Computed values

NbF4 (I4/mmm) by LDA (VWN) -> density of states within about 0.4 eV of the Fermi level 0.630 states/eV per atom
trigonal Ti2Nb3HfN6 (P3m1) by HSE -> density of states within about 0.4 eV of the Fermi level 0.254 states/eV per atom